formula & system & method & remark & result \\
\hline
amorphous In-Zn oxide (In:Zn = 1:3) & Zn atom (neighbours O at 1.89, 1.93, 1.96 and 2.06 Å; nearest metal Zn at 2.68 Å; 2.51 Å from the defect) at interstitial H (charge +1; as a hydroxyl; nearest metals Zn at 2.3 Å, Zn at 2.5 Å, Zn at 2.5 Å, Zn at 2.5 Å and In at 2.6 Å) & HSE06 on r2SCAN geometries & such values missed their lab check; a learned potential made the glass & C_Q (e²qQ/h) of ⁶⁷Zn 30.4 MHz; electric field gradient asymmetry parameter 0.61 \\
gallium mononitride (GaN) & complex of a vacant gallium site and a substitutional manganese impurity at the gallium site, in its lowest form at each charge & DD-r2SCAN & the spin is unsure; not checked against measurements & min eig(Pij), elastic dipole tensor, q = +1, EF − E_VBM = 0 (positive for expansion) -2.0 eV; intermediate principal value of the elastic dipole tensor (positive = expansive) for charge state +1, Fermi level at the VBM 1.5 eV; elastic dipole tensor, max. principal value (q = +1, EF at VBM, > 0 for expansion) 5.9 eV \\
adsorbate-free β-phase Ga2O3(010) & ordered monolayer of the sulfonic acid C18H38O3S (R-SO3H → RSO3* + H*, R = octadecyl, H* on a surface anion), 2.91 molecules per nm², 2 per cell & rev-vdW-DF2 & not checked against measurements; the uncoated surface has a lower, rebuilt form & per-molecule reaction energy ΔEr (from the uncoated surface and gaseous reactant, ΔEr < 0 favorable) -4.28 eV; areal reaction energy ΔE/A (uncoated surface and gas as reference, ΔE < 0 favorable) -12.4 eV/nm² \\
slab model of the orthorhombic Pca21 ZrO2 (100) surface (free-standing, 6 cation layers) & polar axis c, with 1 HF taken up on each face per 26 Å² cell & r2SCAN+rVV10 & not checked against measurements; the bare film is only metastable & reaction energy per HF taken up by the bare film (negative if exothermic) -2.482 eV \\